crystal; symmetry; case; theory; remark; result
gas-phase reaction Zn(NMe2)(OH) → Zn(OH) + NMe2; -; -; CCSD(T)//PBE0-D3(BJ); not checked against measurements; bond dissociation enthalpy at 298 K 300.5 kJ/mol
surface reaction MoO(OH)Br2_ads → MoOBr2_ads + OH_ads on Mo3Si(110), Si termination; -; -; optB88-vdW//rev-vdW-DF2; this method puts whole depositions too far uphill; reaction energy (each species adsorbed separately) -0.03 eV
beta-trisilicon tetranitride; -; titanium-for-silicon substitution next to a carbon-for-silicon substitution, charge 0, Cs symmetry, local vibrational mode: the highest of 2, in a phonon gap; r²SCAN; "its lab check passed, but had no case like this; may lie within the host's longitudinal optical band"; "harmonic wavenumber 763 cm-1; harmonic wavenumber (¹³C in place of ¹²C at the defect's C) 755 cm-1; harmonic wavenumber (¹⁵N in place of ¹⁴N at an N 1.47 Å from the defect's C) 758 cm-1"
bare Ru(0001); -; "(cyclopentadienyl)tris(dimethylamido)hafnium adsorbed on a full inhibitor layer of 1-hexyne (bound by BuCCH → C6H9* + ½ H2; 6.3 per nm²), 1.57 nm² cell"; r²SCAN+rVV10; -; "shortest distance from the molecule's H to an inhibitor's H 2.16 Å; height of the precursor's Hf above the undisturbed layer's top heavy atom 4.1 Å; net Bader charge of the adsorbed molecule 0.01 e"
bare Cu(111); -; "F atom (bonded to N; one of 2 alike) of intact adsorbed NF2, coverage 1.14 per nm²"; r²SCAN+rVV10; -; "bond length F-N 1.46 Å; height above the adsorbate-free surface's top heavy atom 2.3 Å"
rutile germanium oxide; -; yttrium-for-germanium substitution, ground-state structure at each charge state q; HSE; not checked against measurements; "change in formation energy at a hydrostatic volume change of -1.5% (charge -1, Fermi level at the valence band top) 388 meV; change in formation energy at a hydrostatic volume change of +1.5% (charge -1, Fermi level at the valence band top) -371 meV; change in formation energy at -2% biaxial strain in the (001) plane (charge -1, Fermi level at the valence band top) 604 meV; change in formation energy at +2% biaxial strain in the (001) plane (charge -1, Fermi level at the valence band top) -455 meV; change in formation energy at -1% strain under uniaxial stress along [100] (charge -1, Fermi level at the valence band top) 78 meV; change in formation energy at +1% strain under uniaxial stress along [100] (charge -1, Fermi level at the valence band top) -69 meV"
amorphous In-Ga-O with In:Ga = 2:1; -; In atom (bonded to 4 O at 2.07 to 2.12 Å), no defects, quench #2; r²SCAN with semicore states; "such values missed their lab check, which had only other elements; a learned potential made the glass; the sign means little, as η is near 1"; quadrupole coupling C_Q of ¹¹⁵In -203 MHz
Al3Sc (scandium trialuminide); Pm-3m, no. 221; unsupported nanowire of diameter 0.95 nm with its axis along [110], made, 24 atoms/cell, cell formula Al18Sc6, 300 K, I ∥ wire axis; r²SCAN; not checked against measurements; "ballistic conductance (Fermi level shifted by -0.2 eV) 4.20 G₀; ballistic conductance (Fermi level shifted by -0.1 eV) 5.81 G₀; ballistic conductance (Fermi level shifted by +0.1 eV) 3.70 G₀; ballistic conductance (Fermi level shifted by +0.2 eV) 2.95 G₀"
amorphous InGaZnO4 of low density (5.53 g/cm³); -; "Zn atom (bonded to 4 O; 3.28 Å from the defect) at an O vacancy (charge 0; the missing O was bonded to 2 In and 1 Ga; nearest metals In at 1.5 Å, In at 2.0 Å, Ga at 2.9 Å, Ga at 3.2 Å and In at 3.2 Å)"; r²SCAN; "not checked against measurements; a learned potential made the glass; with the core hole its sign may differ"; "initial-state Zn 1s binding-energy shift (relative to its element's mean in the defect-free film) 0.55 eV; initial-state Zn 1s binding-energy shift (relative to the same atom without the defect) 0.01 eV"
OH-terminated amorphous SiO2 (4.1 OH nm⁻²); -; "N atom (in C9H24HfN3; bonded to 2 C and Hf; one of 2 alike) of the adsorbed product of the step O-H* + Hf(NEtMe)4 → O-Hf(NEtMe)3* + HNEtMe, surface coverage 0.69 nm⁻²"; HSE06 ΔSCF on r²SCAN+rVV10 geometries; "its lab check passed, but had no case like this; one small patch, and a learned potential made the glass; the surface is metastable, as it has a lower form; the product may have lower forms"; core-level N 1s binding energy (from the vacuum level of the adsorbate-free surface, calibrated to one measured line) 403.34 eV
wz-GaN with a cation-site Y concentration of 33.3%; -; (0001) film, biaxial strain ε = -2%, one quasi-random cation arrangement in a Ga32Y16N48 cell; HSE06 on r²SCAN+rVV10 geometries; this method missed its lab check; calculated band gap (counting any defect levels) 3.13 eV
amorphous HfO2 surface with an OH density of 6.7 nm⁻²; -; "reaction [C11H19O2]* + HfCp(NMe2)3 → NMe2* + [C11H19O2]Hf(C5H5)(NMe2)2* (HfCp(NMe2)3 = (cyclopentadienyl)tris(dimethylamido)hafnium) at a full inhibitor layer of 2,2,6,6-tetramethyl-3,5-heptanedione (enol) (bound by Hthd + OH* → C11H19O2* + H2O; 1.7 per nm²), less one molecule per cell,, supercell area of 1.19 nm²"; r²SCAN+rVV10; "not checked against measurements; from a constrained structure, not a true saddle; one patch of a glass that a learned potential made"; "transition-state energy (relative to the separated reactants) 1.49 eV; activation barrier (from the adsorbed state) 2.63 eV"